Calculated properties

PET-OMat-S (machine-learned potential) run on Mn2Fe2PdNi3 (space group P4mm) (remark: without LO-TO splitting) finished: highest zone-center phonon = 260 cm⁻¹